DFT results

With r²SCAN, we obtain for intermetallic La3Co4Ni11 in Cmmm a bulk modulus of 136 GPa.
With r2SCAN+U, we obtain for hafnium molybdenum oxide (HfMoO4) in P2_1/c a volume of 12 Å³/atom.
With G0W0@r2SCAN, before the exciton, we obtain for RbSrNbO4 in P212121 a theoretical band gap by G0W0, before the exciton of 6.79 eV.
With r²SCAN, we obtain for gold indium tin silicide (Au2InSn2Si3) in P-3m1 a volume of 23 Å³/atom.